DFT results

DD-PBE0 on HSE06 geometries run on theta-Al2O3, aluminum–oxygen divacancy (v(Al)–v(O)), charge -2, spin 1/2, on the Al site with 4 O at a mean 1.77 Å and the O site with 3 Al at a mean 1.83 Å, about Cs symmetry finished: total spin population on the Al atoms = 0.65 electrons, total spin population on the O atoms = 0.35 electrons
DD-PBE0 on HSE06 geometries run on wurtzite AlN (P6_3mc), substitutional As on the Al site (As(Al)), charge +1, spin 1/2, about Cs symmetry (remark: this charge is never the stable one) finished: total spin population on the Al atoms = 0.08 electrons, total spin population on the As atoms = 0.20 electrons, total spin population on the N atoms = 0.72 electrons